DFT results

dissociative electron attachment to gas-phase Ru(CO)3(PF3) producing Ru(CO)3⁻ and PF3 by r2SCAN-D4//ωB97X-D3(BJ) (remark: not checked against measurements) → thermochemical threshold energy at 0 K -0.24 eV
gas-phase dissociative electron attachment e⁻ + Si(NMe2)(OEt) → Si(NMe2) + OEt⁻ by B2GP-PLYP-D3(BJ)//ωB97X-D3(BJ) (remark: not checked against measurements) → thermochemical threshold energy at 0 K 2.95 eV
dissociative electron attachment to gas-phase CHBrI yielding CBrI⁻ + H by r2SCAN-D4//ωB97X-D3(BJ) (remark: not checked against measurements) → thermochemical threshold energy at 0 K 1.61 eV
gas-phase dissociative electron attachment e⁻ + MoCp(allyl) → Mo(allyl)⁻ + Cp by PBE0-D3(BJ)//ωB97X-D3(BJ) (remark: not checked against measurements; a ground state's spin is unsure) → thermochemical threshold energy at 0 K 3.44 eV